Compound & Space group & Theory & Remark & Mixing enthalpy with respect to R3 TiBiRu₂O₆ and R3 TiBiAl₂O₆ [meV per atom] \\
\hline
TiBiAlRuO₆ & R3 & r2SCAN & doubtful: it includes the strain energy of another functional's geometry & -65.14 \\